Simulation summary

r²SCAN+rVV10 gives SbAs2P (Pm) (at 600 K) (remark: metallic, and in good metals electrons carry most of the heat; the lattice part leaves out scattering by electrons, so may be too high) a lattice thermal conductivity along the a axis of 0.98 W/m·K, a lattice contribution to the b-axis thermal conductivity of 6.1 W/m·K and a c-axis lattice thermal conductivity of 1.8 W/m·K.

DFT-r2SCAN gives PdZn2O4 (Imma) (at 300 K) a lattice thermal conductivity along the a axis of 13 W/m·K, a lattice contribution to the b-axis thermal conductivity of 21 W/m·K and a c-axis lattice thermal conductivity of 15 W/m·K.

DFT-r2SCAN gives monoclinic AlGaO3 (C2/m) (at 600 K) a lattice component of thermal conductivity (κ_l) of 12 W/m·K, a lattice thermal conductivity κ_l in the absence of isotopic disorder of 12 W/m·K, a lattice thermal conductivity at a grain size of 100 nm of 8.1 W/m·K, a phonon thermal diffusivity of 3.1 mm²/s, a C_V per unit volume of 3.77 MJ/(m³ K) and an anharmonic linewidth/frequency (heat-capacity-weighted, %) of 2.2.

DFT-r2SCAN gives stranskiite (CuZn2As2O8) (at 600 K) a lattice component of thermal conductivity (κ_l) of 2.9 W/m·K, a lattice thermal conductivity κ_l in the absence of isotopic disorder of 2.9 W/m·K, a lattice thermal conductivity at a grain size of 100 nm of 2.4 W/m·K, a phonon thermal diffusivity of 0.93 mm²/s, a C_V per unit volume of 3.15 MJ/(m³ K) and an anharmonic linewidth/frequency (heat-capacity-weighted, %) of 4.5.